Computed values

DFT (PBEsol) run on Au₂AgSn intermetallic [Cmcm, no. 63], (001) face, 7.4 Å thick film (remark: doubtful) finished: density of states within about 0.2 eV of the Fermi level = 0.400 states/eV per atom
DFT (r2SCAN) run on trinickel disulphide, (101̄1)-oriented film, around 8 angstroms thick, outermost nickel swapped out for chromium (remark: doubtful) finished: density of states within about 0.2 eV of the Fermi level = 0.477 states/eV per atom, spin polarisation near the Fermi level = 9.56 %, largest spin moment on one atom = 3.590 μB
r2SCAN+rVV10 run on VN [F-43m], (110) surface, 7.7 Å film finished: density of states within about 0.2 eV of the Fermi level = 0.844 states/eV per atom
BLYP run on MoRu intermetallic [P6̄m2, no. 187], (112̄0) face, 9.6 Å thick film finished: density of states within about 0.2 eV of the Fermi level = 1.020 states/eV per atom
DFT (PBEsol) run on TaNbCN [R3m, no. 160], (112̄0) face, 9.4 Å thick film finished: density of states within about 0.2 eV of the Fermi level = 0.453 states/eV per atom
DFT (LDA) run on ScBC [P63/mmc], (11-20) surface, 8.7 Å film finished: density of states within about 0.2 eV of the Fermi level = 0.404 states/eV per atom
DFT (LDA) run on HfZrAs4 [Pmn21], (100) surface, 7.3 Å film (remark: doubtful) finished: density of states within about 0.2 eV of the Fermi level = 0.248 states/eV per atom
DFT (LDA) run on WGeSi [I4mm] finished: density of states within about 0.2 eV of the Fermi level = 0.162 states/eV per atom, mean Fermi velocity = 4.908 10⁵ m/s
DFT (r2SCAN) run on SnSTe [P3m1, no. 156] finished: density of states within about 0.2 eV of the Fermi level = 0.226 states/eV per atom
optB86b-vdW run on TiMo intermetallic [Cmmm, no. 65], (100) face, 9.5 Å thick film finished: density of states within about 0.2 eV of the Fermi level = 1.355 states/eV per atom
DFT (r2SCAN) run on CrPAs [C2/m, no. 12], (100) face, 14.6 Å thick film (remark: doubtful) finished: density of states within about 0.2 eV of the Fermi level = 0.406 states/eV per atom
PBE+D3 run on CdAg intermetallic [P6̄m2, no. 187], (112̄0) face, 6.0 Å thick film (remark: doubtful) finished: density of states within about 0.2 eV of the Fermi level = 0.318 states/eV per atom